DFT results

[r2SCAN with HSE06 band edges] HfGe2 on GaAs(001) (remark: this method failed a lab check: a barrier's change between two contacts on one III–V crystal; this method failed a lab check: a barrier's change between two nitrides or other such compounds on Si or Ge): φBn = 0.809 eV, φBp = 0.417 eV
[r2SCAN+rVV10 with HSE06 band edges] rhombohedral NiS(112̄0)/tetragonal BaTe₃(100) interface (remark: this method failed a lab check: a barrier's change between two metals on one substrate): φBn = 0.665 eV, φBp = 0.718 eV
[r2SCAN+rVV10 with HSE06 band edges] cubic Nb₃Ge(100)/ferroelectric orthorhombic ZrO₂(100) interface (remark: this method failed a lab check: a barrier's change between two metals on one substrate): φBn = 0.942 eV, φBp = 4.56 eV
[r2SCAN+rVV10 with HSE06 band edges] Pm-3m LaCd(111) on Pbcn BiVO4(010) (remark: this method failed a lab check: a barrier's change between two metals on one substrate): φBn = 0.286 eV, φBp = 3.26 eV
[r2SCAN+rVV10 with HSE06 band edges] fcc Pt(100)/orthorhombic PtO₂(110) interface (remark: this method failed a lab check: a barrier's change between two metals on one substrate): φBn = 0.832 eV, φBp = 1.28 eV
[r2SCAN+rVV10 with HSE06 band edges] P213 PdGa(111) on P63/mmc MoSe2(0001) (remark: this method failed a lab check: a barrier's change between two metals on one substrate): φBn = 0.517 eV, φBp = 0.885 eV
[r2SCAN+rVV10 with HSE06 band edges] P63/mmc Ta2AlC(0001) on Fm-3m BaO(100) (remark: this method failed a lab check: a barrier's change between two metals on one substrate): φBn = -0.0581 eV, φBp = 3.28 eV
[r2SCAN+rVV10 with HSE06 band edges] hexagonal YGa₂(0001)/cubic InAs(111)A interface (remark: this method failed a lab check: a barrier's change between two metals on one substrate): φBn = -0.480 eV, φBp = 0.771 eV
[r2SCAN+rVV10 with HSE06 band edges] bcc Ta(110)/hexagonal BeO(112̄0) interface (remark: this method failed a lab check: a barrier's change between two metals on one substrate): φBn = 4.53 eV, φBp = 5.06 eV
[r2SCAN+rVV10 with HSE06 band edges] Pb(111) on rutile-type GeO₂(101): φBn = 0.552 eV
[r2SCAN+rVV10 with HSE06 band edges] cubic ScS(100)/cubic NaF(100) interface (remark: this method failed a lab check: a barrier's change between two metals on one substrate): φBn = 2.71 eV, φBp = 6.12 eV
[r2SCAN+rVV10 with HSE06 band edges] bcc Na(110)/rhombohedral GeTe(112̄0) interface (remark: this method failed a lab check: a barrier's change between two metals on one substrate): φBn = 0.262 eV
[r2SCAN+rVV10 with HSE06 band edges] Ni(111) on CaO(110): φBn = 2.37 eV
[r2SCAN+rVV10 with HSE06 band edges] Pt(001) on YTaO4(−111) (M′-fergusonite structure): φBn = 2.66 eV
[r2SCAN+rVV10 with HSE06 band edges] Ni(111) on LiYF4(112) (scheelite structure): φBn = 4.10 eV
[r2SCAN+rVV10 with HSE06 band edges] Bi(0001) on ZrO2-terminated BaZrO₃(001): φBn = 2.65 eV
[r2SCAN+rVV10 with HSE06 band edges] cubic TiN(100)/trigonal CaMg₂As₂(0001) interface (remark: this method failed a lab check: a barrier's change between two metals on one substrate): φBn = 0.817 eV, φBp = 1.03 eV
[r2SCAN+rVV10 with HSE06 band edges] hexagonal YB₂(101̄1)/rhombohedral AlF₃(011̄2) interface (remark: this method failed a lab check: a barrier's change between two metals on one substrate): φBn = 2.21 eV, φBp = 8.54 eV
[r2SCAN+rVV10 with HSE06 band edges] L12 VIr₃(110)/rhombohedral TiNb₃O₆(101̄1) interface (remark: this method failed a lab check: a barrier's change between two metals on one substrate): φBn = 0.850 eV, φBp = 0.499 eV
[r2SCAN+rVV10 with HSE06 band edges] Cmcm Fe3Al2Si4(010) on P-4m2 InGaSb2(112) [zincblende (110)] (remark: this method failed a lab check: a barrier's change between two metals on one substrate): φBn = -0.187 eV, φBp = 0.300 eV
[r2SCAN+rVV10 with HSE06 band edges] P63/mmc NiSb(10-10) on Pa-3 SrN2O6(100) (remark: this method failed a lab check: a barrier's change between two metals on one substrate): φBn = 1.11 eV, φBp = 4.67 eV
[r2SCAN+rVV10 with HSE06 band edges] fcc Ag(111)/hexagonal BN(0001) interface (remark: this method failed a lab check: a barrier's change between two metals on one substrate): φBn = 2.54 eV, φBp = 2.98 eV
[r2SCAN+rVV10 with HSE06 band edges] Pbcn W2C(101) on R3m InSe(0001) (remark: this method failed a lab check: a barrier's change between two metals on one substrate): φBn = 0.361 eV, φBp = 0.763 eV
[r2SCAN+rVV10 with HSE06 band edges] cubic Ir(100)/cubic RuS₂(100) interface (remark: this method failed a lab check: a barrier's change between two metals on one substrate): φBn = 0.500 eV, φBp = 1.25 eV
[r2SCAN with HSE06 band edges] CoSi₂/In₂AsP(001) contact (remark: this method failed a lab check: a barrier's change between two contacts on one III–V crystal; this method failed a lab check: a barrier's change between two nitrides or other such compounds on Si or Ge): φBn = 0.0645 eV, φBp = 0.686 eV
[r2SCAN+rVV10 with HSE06 band edges] Cmcm Pd3S(110) on Pnnm OsSb2(110) (remark: this method failed a lab check: a barrier's change between two metals on one substrate): φBn = 0.0672 eV, φBp = 0.818 eV
[r2SCAN+rVV10 with HSE06 band edges] CoAl(110) on Al-terminated LiAlO₂(101): φBn = 2.86 eV
[r2SCAN+rVV10 with HSE06 band edges] cubic NiAl(110)/cubic Rb₂Te(110) interface (remark: this method failed a lab check: a barrier's change between two metals on one substrate): φBn = 0.206 eV, φBp = 2.31 eV
[r2SCAN+rVV10 with HSE06 band edges] cubic Ir(111)/trigonal HfS₂(0001) interface (remark: this method failed a lab check: a barrier's change between two metals on one substrate): φBn = 0.317 eV, φBp = 1.53 eV
[r2SCAN+rVV10 with HSE06 band edges] fcc Pb(110)/cubic La₂O₃(110) interface (remark: this method failed a lab check: a barrier's change between two metals on one substrate): φBn = 1.76 eV, φBp = 3.15 eV
[r2SCAN+rVV10 with HSE06 band edges] monolayer WSe2 on Ag(100) (remark: this method failed a lab check: a barrier's change between two contacts, against spectra): φBn = 0.589 eV, φBp = 1.16 eV
[r2SCAN+rVV10 with HSE06 band edges] hexagonal Zr(101̄1)/tetragonal CuAlS₂(101) interface (remark: this method failed a lab check: a barrier's change between two metals on one substrate): φBn = 1.39 eV, φBp = 1.74 eV